Computed values

compound, space group, case, functional, remark, result
Sr5CaAl2O8F2, Fmm2, "silicon substituting for aluminum, under the most favorable growth conditions for the defect", r²SCAN with HSE06 band edges, -, "formation energy (charge +1, Fermi level at VBM) -3.37 eV; formation energy (charge -1, Fermi level at VBM) 7.63 eV; formation energy (charge -2, Fermi level at VBM) 13.80 eV; formation energy (charge -3, Fermi level at VBM) 19.93 eV"
A-site-ordered perovskite CaPd3V4O12, -, -, r²SCAN, -, calculated Eg (insulating spin channel) 0.92 eV
As2Se3, Pnma, "(101) surface, ending in Se over Se, from the bulk band edges", r²SCAN+rVV10, -, CBM depth below vacuum 4.81 eV
rhombohedral LiTaO3, -, "Mo(i) diffusion, 2+ charge state, unpaired electrons: 2", HSE06, -, migration energy (Em) for three-dimensional transport 2.46 eV
Ga8SbAs7, F-43m, "antimony vacancy, under the most favorable growth conditions for the defect", r²SCAN with HSE06 band edges, -, formation energy for EF in the middle of the band gap 2.30 eV
IrO2, P42/mnm, dilute W solute, r²SCAN, it replaces Ir; with a chemical potential of -0.65 eV for the replaced atom, E_sol relative to the pure solute element -4.22 eV
Ba2Cd(BO3)2(001) surface, C2/m, terminated by Ba over 2 O, r²SCAN, -, "Ba surface-atom displacement along the outward normal, referenced to the slab center -0.10 angstrom"
HfZrO4, Pc, "Mg on Hf's site next to Mg on Hf's site, an ordered alloy", r²SCAN, Mg_Hf–Mg_Hf(-4) can rearrange into a lower defect; Mg_Hf–Mg_Hf(-4) may not be converged, metastable trap level Et − Ev (4-/3-) 0.98 eV
KNaPrNbO5(001) surface, P4/nmm, terminated by a half layer of K over O, r²SCAN, 4f levels left out, calculated surface band gap 3.53 eV
Zr2Ir6B(100) surface, Fm-3m, terminated by Ir4B over Zr2Ir2, r²SCAN, -, work function Φ 5.23 eV
In7GaO12, C2/c, "tin substituting for indium, 4e site (0, 0.71, 0.25)", DD-RSH-CAM, -, trap level Et − Ev (0/1+) 3.73 eV; trap depth Ec − Et (0/1+) 0.02 eV
CaGe2O5, P-1, "vacancy-mediated calcium self-diffusion, ion charge: 2, path: the easiest that leads in all three directions", r²SCAN on a learned potential's paths, -, 3D migration barrier 4.03 eV
In3GaP4, P-43m, europium substituting for indium, r²SCAN with HSE06 band edges, -, trap level Et − Ev (1-/0) 0.86 eV; trap depth Ec − Et (1-/0) 0.71 eV
Ag2ZnSnTe4, I-4, Li on Zn's site, r²SCAN+rVV10 with HSE06 band edges, -, trap level Et − Ev (1-/0) 0.04 eV; trap depth Ec − Et (1-/0) 0.84 eV
B3 AlAs, -, carbon substituting for arsenic next to an arsenic vacancy, HSE06, -, net spin magnetic moment ms at defect charge +2 0 Bohr magnetons; net spin magnetic moment ms at defect charge 0 0 Bohr magnetons; net spin magnetic moment ms at defect charge -2 0 Bohr magnetons
Ba2Ta15O32, R-3, -, r²SCAN, -, formation enthalpy -3.01 eV per atom
MgZnSe2, P-4m2, native magnesium interstitial, HSE06, further charges may be stable, trap level Et − Ev (0/2+) 2.34 eV; trap depth Ec − Et (0/2+) 0.60 eV
LaMnIrGe2(101) surface, I-4m2, terminated by La over Ir, r²SCAN, -, work function Φ 2.29 eV
CaLaPdZn(011) surface, Amm2, terminated by La over Ca, r²SCAN, -, work function Φ 2.79 eV
GaS, R-3m, bromine substituting for sulfur, HSE06, further charges may be stable, trap level Et − Ev (1-/1+) 1.84 eV; trap depth Ec − Et (1-/1+) 0.58 eV
Sc2In4O9, P-3c1, "native oxygen interstitial, under the most favorable growth conditions for the defect", r²SCAN with HSE06 band edges, -, "formation energy (charge +2, Fermi level at VBM) 1.30 eV; formation energy (charge +1, Fermi level at VBM) 2.01 eV; formation energy (charge 0, Fermi level at VBM) 2.91 eV; formation energy (charge -1, Fermi level at VBM) 5.58 eV; formation energy (charge -2, Fermi level at VBM) 8.01 eV"
rock-salt LiBr, -, cation–anion Schottky pair, r²SCAN, -, "energy of formation as dissociated, fully charged defects 1.24 eV"
4H-SiC, -, "S(i) diffusion, neutral charge state", HSE06, -, (0 0 1) in-plane migration barrier 1.41 eV
tetragonal SrTiO3, I4/mcm, interstitial H, HSE06, "sensitive to the host's soft mode; the perfect host can distort, which the reference lacks", net spin magnetic moment ms at defect charge +1 0 Bohr magnetons